CsMnPO3F3 [P2_1, No. 4] / r2SCAN+U / ΔE to next VB (same spin): 0.27 eV
HgPu(PO4)2 [C2/m, No. 12] / r²SCAN / effective density of states for holes at room temperature: 1.4e+20 cm^-3 / ΔE to next VB (same spin): 0.18 eV / energy spacing ΔE between the α- and β-spin valence-band tops: 0.83 eV
FrRb4I5 [R-3m, No. 166] / r2SCAN+rVV10 / atomic volume: 50.7 Å3/atom
Hf2NiP [P2_1/m, No. 11] / r²SCAN / absorption cross section per unit volume of a small sphere in water from 400 to 700 nm: 15 μm²/μm³ / absorption cross section per unit volume of a small sphere in water from 700 to 1350 nm: 6.8 μm²/μm³
BiIr4S8 [C2/m, No. 12] / r²SCAN / principal EFG component V_zz at the Bi site: -90.8 ×10²¹ V/m² / Bi quadrupolar asymmetry parameter η_Q: 0.18 / magnitude of the Bi quadrupole coupling constant: 927 MHz / highest Bi NQR frequency: 154 MHz
Sc5TiRh6 [Cmmm] / r²SCAN / Sc 3d partial density of states at the Fermi level per eV per Sc atom: 0.33 / Ti 3d partial density of states at the Fermi level per eV per Ti atom: 0.99 / Rh 4d partial density of states at the Fermi level per eV per Rh atom: 0.43
BaNi2In [Cmcm] / r²SCAN / ΔE_f: -0.18 eV/atom
BaHg(SeO4)2 [R-3, No. 148] / r²SCAN / basal-plane hole effective mass: 2.6 m₀ / c-axis hole mass m_h,c: 11 m₀